Computed values

| Crystal | Space group | System | Method | Remark | Result |
|---|---|---|---|---|---|
| Ag3VS3Se | R3m, #160 | - | MACE-MPA-0 (machine-learned potential) | - | elastic tensor component C44 6.60 GPa; Poisson's ratio (Hill) 0.352; polycrystalline longitudinal sound velocity 2.324 km s⁻¹; transverse sound velocity vt of the polycrystalline aggregate 1.109 km s⁻¹; Debye temperature derived from elastic moduli 120.5 K |
| D022 TaAl3 | I4/mmm | - | r²SCAN | without LO-TO splitting | highest optical phonon frequency at Γ 368 cm-1 |
| AuMgCu2 | P4/mmm, #123 | on the lattice of AuAgCu2 | OFR2 | - | D(E) averaged from about 0.2 eV below to about 0.2 eV above EF 0.321 states/eV per atom; avg. Fermi velocity vF 9.365 10⁵ m/s |
| CaYPt4In2 | P-6m2, #187 | - | PBEsol | - | ρ(300 K) 15.7 micro-ohm cm |
| MgCu2Sn2 | C2/m, #12 | - | PBEsol | - | ⟨d⟩ from the Mg site to its 16 NNs 3.340 Å |
| Sr2SCl2 | P-3m1, #164 | on the lattice of Ca2SCl2 | TASK | - | computed direct gap Eg,dir 5.317 eV |
| MoNiCuAl | F-43m | on the lattice of TiNiCuAl | LDA | - | D(E) averaged from about 0.2 eV below to about 0.2 eV above EF 1.300 states/eV per atom; avg. Fermi velocity vF 2.146 10⁵ m/s; maximum spin magnetic moment on a single atom 0.000 μ_B |
| Heusler ScPd2In | Fm-3m | on the lattice of TiPd2In | HSE06 | - | softest optical mode frequency at q = 0 (negative if unstable) 114.9 cm-1 |
| Sc2SiSe | R-3m | - | r²SCAN | - | unit-cell parameter a 3.847 Å; c 19.33 Å; calculated density 3.961 g cm⁻³; mean NN distance 2.718 Å |
| Zr3Si4C7 | R3m, #160 | - | PBEsol | - | V/N 12.7 Å3/atom |
| Ti4Nb4SeS3 | I4mm | - | rVV10 | - | ΔHf -0.89 eV atom⁻¹ |
| MnIn2S2Se2 | P1, #1 | - | r²SCAN | - | harmonic mean of the directional hole effective masses 0.430 m_e; maximum spin magnetic moment on a single atom 4.360 μ_B |
| HfZr2TiN4 | P-6m2, #187 | - | PET-MAD-S 1.6 (machine-learned potential) | - | K0 235 GPa |
| ScNbO4 | I41/amd, #141 | - | r²SCAN | - | V/N 13.1 Å3/atom |
| AlZr2Ti | P4/mmm, #123 | - | HSE06 | - | D(E) averaged from about 0.2 eV below to about 0.2 eV above EF 0.883 states/eV per atom; avg. Fermi velocity vF 3.761 10⁵ m/s |
| YZrIr2Al | I-4m2 | - | MACE-MPA-0 (machine-learned potential) | - | softest optical mode frequency at q = 0 (negative if unstable) 74.77 cm-1 |